Compound; Space group; System; Functional; Remark; Result
Cu₂UAs₂; P-3m1; Ag_Cu center, 1/12 substitution; SevenNet-0 (machine-learned potential); -; energy of substitution 0.42 eV
K₂TeBr₄I₂(001) surface; C2/m; t_film = 12.9 Å; GAM; -; ionization energy 5.84 eV
Ga₂SiSe(110) surface; I-42d; t_film = 8.0 Å; r2SCAN; -; EA 4.07 eV
In₂PtRhBa; P4/nmm; -; r²SCAN+SOC; doubtful: it includes the strain energy of another functional's geometry; formation energy per atom -0.66 eV atom⁻¹